## (101)-oriented α-cristobalite SiO2 with 4.9 single surface silanol groups per square nanometer, etch step (*O)2ZrF2 + HF(g) + H2O(g) → (*O)ZrF3···*OH + H2O(g) (HF adding across the Zr-O back bond, with H2O as the proton's relay; once the site has reacted with 1 HF; Zr in place of the reacting Si atom; the site also has a dative bond to *OH), 1.63 nm² surface cell
r2SCAN+rVV10 results
remark: not checked against measurements; the product is barely a minimum
reaction energy (from the separated reactants to the adsorbed products, before desorption): -1.69 eV
desorption energy of the gaseous product: 0.88 eV